trimanganese tetroxide (Mn3O4) (#43), uniaxially strained by -2.4% along [001] by optB88-vdW -> net moment 0.00 μB/atom; vs experimental value: unstrained Mn3O4 (body-centred tetragonal, I41/amd): saturation moment per atom = 0.264 μB
ordered AlAs0.5Sb0.5 (#115) by PBE -> elastic constant C13 40.85 GPa, elastic constant C33 87.49 GPa, elastic constant C44 42.19 GPa, Poisson's ratio (Hill average) 0.253, Vickers hardness (empirical estimate) 5.058 GPa, longitudinal speed of sound in a polycrystal 5.101 km/s
Ba2SmPaO6 (#225) by MACE-MPA-0 (machine-learned potential) -> longitudinal speed of sound in a polycrystal 5.304 km/s, transverse speed of sound in a polycrystal 2.893 km/s, elastic Debye temperature 366.1 K
TlBi (#221), P = 1.5 GPa by revPBE+D3(BJ) -> theoretical band gap 0.00 eV
Sr3HfZr2O9 (P4/mmm) by PET-OMat-S (machine-learned potential) -> volume 14.4 Å³/atom
CdHgSeTe (Pmm2), +1.8% shear strain between [001] and [010] by r2SCAN -> energy relative to the unstrained cell 0.614 meV/atom, shear stress 0.346 GPa
BaPbSn2O6 (I-42m), +3% biaxial strain in the (001) plane, other dimensions held by PBE -> mean electron mass 0.61 m_e
BiSc3SeTe5 (#8) by PBE+D3(BJ) -> mean electron mass 0.31 m_e